Calculated properties

reaction NbI5(gas) + 13/2 SiH3Cl(gas) ⟶ NbSi2(solid) + 5/4 SiI4(gas) + 13/4 SiH2Cl2(gas) + 13/2 H2(gas) | r2SCAN+rVV10//rev-vdW-DF2 (remark: this method missed its lab check, putting depositions too far uphill) | electronic reaction energy ΔEr -2.24 eV | reaction free energy at 200 °C with each gas at 1 bar -3.94 eV | reaction free energy at 300 °C with each gas at 1 bar -4.25 eV | reaction free energy at 400 °C with each gas at 1 bar -4.57 eV
thermal ALD of Al3Ti on Al-terminated Al3Ti(110) from Ti(N(CH3)2)2Cl2, then AlH3(N(CH3)3), doses: 10 Pa for 2 s then 100 Pa for 10 s, with 5 s purges | a mean-field microkinetic model on optB88-vdW//rev-vdW-DF2 (worse than guessing on published processes) (remark: this model missed its lab check; growth from the precursor alone may be false; the model has no sink for the precursor's carbon, so any that stays limits growth; some by-products' volatility is assumed; saturation is unsure, as dense layers rebuild the surface; the cycles deposit an excess of the co-reactant's metal, off the film's composition, with solid AlN favoured; the co-reactant alone keeps depositing its own metal) | net Al growth per cycle at 100 °C 440000 atoms/nm² | net Ti growth per cycle at 100 °C 0.16 atoms/nm²
CH3I/Rh(111) | RPBE//rev-vdW-DF2 (remark: the same calculation in rev-vdW-DF2 missed its lab check) | adsorption energy E_ads (negative = bound) -0.33 eV | ΔEf (vs. CH4(g), HI(g), H2(g)) 0.41 eV
MoOBr2(ads) → MoBr2(ads) + O(ads) on the Mo(321) surface | optB88-vdW//rev-vdW-DF2 (remark: the same calculation in rev-vdW-DF2 missed its lab check; a pose with a barely broken bond is lower; further bonds break past the saddle) | forward activation barrier from the adsorbed reactant 0.29 eV
unsupported monoclinic θ-Al2O3(001) film (C2/m, 7 cation layers), pristine surface, indexed using lattice parameters 11.8, 2.9 and 5.6 Å | HSE06 on r2SCAN+rVV10 geometries (remark: not checked against measurements; the k-mesh can miss a band edge) | ionization energy (IE) on the side with the higher vacuum energy 9.46 eV | surface ionization potential on the side where the vacuum level lies lower 7.65 eV | electron affinity referenced to the higher of the slab's two vacuum levels 4.75 eV | EEA on the low-vacuum-level side of the slab 2.95 eV | calculated bandgap energy (counting any surface states) 4.7 eV
amorphous Si3N4 with 4.3 NH2 and 4.3 NH per nm², reaction N-H* + HfCl4 → N-HfCl3* + HCl at a full inhibitor layer of HCOOH (bound by HCOOH + NH2* → CHO2* + NH3; 4.3 per nm²), 1.16 nm² cell, gas at 10 Pa | transition-state theory on r2SCAN+rVV10 (remark: not checked against measurements; its edge-sharing tetrahedra may be unusually reactive; one patch of a glass that a learned potential made; the slab has a lower form; with estimated vibrations) | log10 of the net turnover frequency in s⁻¹ at 150 °C, neglecting competing reactions -9.3 | log10 of the net turnover frequency in s⁻¹ at 250 °C, neglecting competing reactions -5.0 | log10 of the net turnover frequency in s⁻¹ at 350 °C, neglecting competing reactions -2.3
Pt5HgP in P4/mmm, r2SCAN structure | LAK | mean Fermi velocity vF 6.50 ×10⁵ m/s
cubic Y2O3, O vacancy complexed with an O vacancy (V_O–V_O), charge -1, spin 1/2, about C2 symmetry, nucleus: O with 4 Y at 2.22 to 2.34 Å, 2.34 Å from the atom with the most spin, mean of 2 alike | PBEsol on HSE06 geometries | isotropic hyperfine interaction with the oxygen-17 nucleus -3.07 MHz | anisotropic ¹⁷O hyperfine coupling constant b (A∥ = a + 2b) -2.21 MHz | e²qQ/h for ¹⁷O -1.08 MHz | site spin magnetisation (Voronoi-cell integration) 0.047 electrons
CH3C(O)CHCC* → CH2C(O)CHCC* + H* on the Si-terminated CoSi2(111) surface | rev-vdW-DF2 (remark: this method missed its lab check; the surface itself rearranges) | forward activation barrier from the adsorbed reactant 1.33 eV
gas-phase dissociation Si(nPr)Cl → SiCl + nPr | ωB97M-V//ωB97X-D3(BJ) (remark: not checked against measurements) | energy required to break the bond at T = 0 K 3.03 eV
OH-terminated amorphous SiO2 (4.1 OH nm⁻²), reaction O-H* + MoOCl4 → O-MoOCl3* + HCl at a full inhibitor layer of ethanol (bound by EtOH + OH* → C2H5O* + H2O; 3.4 per nm²), less one molecule per cell,, surface cell area 1.45 nm² | r2SCAN+rVV10 (remark: not checked against measurements; one patch of a glass that a learned potential made; the slab has a lower form) | reaction energy before product desorption, relative to the separated reactants -0.32 eV
m-ZrO2(-111) hydroxylated with 4.5 bridging OH nm⁻², reaction O-[C3H9Si]* + Zr(NMe2)4 → O-Zr(NMe2)3* + [C3H9Si]NMe2 (Zr(NMe2)4 = tetrakis(dimethylamido)zirconium) at a full inhibitor layer of (dimethylamino)trimethylsilane (bound by SiMe3(NMe2) + H* → SiC3H9* + C2H7N; 3.0 per nm²), 1.33 nm² supercell, gas pressure 10 Pa | transition-state theory on ωB97M-V//r2SCAN+rVV10 (remark: not checked against measurements; a higher saddle may lie on the way; from a constrained structure, not a true saddle; with estimated vibrations) | log10 of the net turnover frequency in s⁻¹ at 150 °C, neglecting competing reactions -41.3 | log10 of the net turnover frequency in s⁻¹ at 250 °C, neglecting competing reactions -35.0 | log10 of the net turnover frequency in s⁻¹ at 350 °C, neglecting competing reactions -30.7
clean GaN(0001) 2x2, Ga adatom model, reaction GaCl3(g) → GaCl2* + Cl* (dissociative adsorption; GaCl2 goes to the Ga adatom and Cl to the Ga rest atom) at an adatom and the nearest rest atom (bare Ga and bare Ga), 1.05 nm² supercell | HSE06-D3(BJ)//r2SCAN+rVV10 (remark: r2SCAN+rVV10 missed its lab check on barriers; the saddle may be that of another motion) | forward reaction barrier from the adsorbed state 0.54 eV | ETS relative to separated reactants -2.92 eV | reverse activation energy 0.96 eV
HfZrO4 in Pc, no. 7, Ga dopant on a Hf site complexed with a N dopant on an O site (Ga_Hf–N_O), polar o-phase, alternating Hf/Zr (001) layers, q = +2, 4-coordinate O site, defect point group C1 | PBEsol at r2SCAN's lattice | average N–O bond length over 2 bonds to the defect N 1.442 Å
orthorhombic GeSe, La dopant on a Ge site (La_Ge), atoms exchanged with reservoirs of the pure elements | DFT-HSE06 (remark: a hybrid suits this metal reservoir poorly; not checked against measurements) | ΔHf (EF = E_VBM + Eg/2) -4.20 eV | most stable charge state with the Fermi level at midgap 1 e | defect formation energy at the valence band maximum (q = +1) -4.88 eV
W-doped SnO2 (P42/mnm, 2.08% of Sn sites substituted, 5.7×10²⁰ cm⁻³), neutral dopants in a periodic supercell, undoped r2SCAN lattice parameters, without SOC | LAK on r2SCAN geometries (remark: not checked against measurements) | electron Fermi energy referenced to the conduction band edge 0.837 eV
low-density a-InGaZnO4 model with ρ = 5.24 g·cm⁻³, Ga atom (bonded to 4 O; 3.33 Å from the defect) at interstitial H (charge +1; as a hydroxyl; nearest metals Ga at 2.4 Å, Zn at 2.4 Å, In at 3.1 Å, Ga at 3.3 Å and Ga at 3.3 Å) | HSE06 on r2SCAN geometries (remark: such values missed their lab check; a learned potential made the glass) | ⁷¹Ga quadrupolar coupling constant C_Q 25.0 MHz
sinoite (Si2N2O), P dopant on a Si site (P_Si), charge -1, atom: N with 2 Si at 1.73 to 1.74 Å and 1 P at 1.76 Å, 1.7 Å from the defect | r2SCAN ΔSCF (remark: such values missed their lab check) | N 1s BE shift vs. pristine crystal -0.77 eV | N 1s initial-state CLS vs. defect-free bulk -0.44 eV | final-state contribution to the N 1s core-level shift relative to the perfect crystal -0.33 eV
gas-phase reaction In(OiPr) → In(OH) + propene | ωB97M(2)//PBE0-D3(BJ) (remark: not checked against measurements) | HTS − H_reactants at 298 K, single step 260.4 kJ/mol
an O vacancy holding one H in amorphous Ga-Zn oxide (Ga:Zn = 5:1), charge 0, with H bonded to Ga at 1.74 Å, Zn at 1.74 Å, and 2.52 Å from the nearest O | DFT-r2SCAN (remark: a learned potential made the glass) | Bader charge of H -0.49 e
Ru_1 on Co(10-10) | r2SCAN+rVV10 (remark: this method missed its lab check on metal adatoms) | adatom adsorption energy E_ads (gas-phase atom as zero, negative if bound) -5.481 eV
Al3Sc in Pm-3m, no. 221, freestanding 1.02 nm thick membrane with (100) surface orientation, made, 5 atomic layers thick, Al-terminated top and bottom, top side covered with 6 ordered Cl adatoms per nm² | RPBE on rescaled r2SCAN geometries (remark: this method missed its lab check on elements' work functions) | average work function of the top and bottom surfaces 4.16 eV
O vacancy near the interface of amorphous Al2O3 on bixbyite In2O3(001), 2.4 Å into the bixbyite In2O3 from interface 1, at a site bonded to 4 In | DFT-HSE06 (remark: one site in one model; shallow levels aren't counted) | stable charge state across the band gap of bixbyite In2O3 2 e
clean (-111) facet of m-HfO2, etch step CF4(g) → CF3 (on 1 O) + F (on 1 Hf) (CF4 breaking its C-F bond), 1.31 nm² supercell | HSE06-D3(BJ)//r2SCAN+rVV10 (remark: not checked against measurements) | adsorption energy before reaction (negative if bound) -0.28 eV | energy of the product relative to the separated reactants -2.07 eV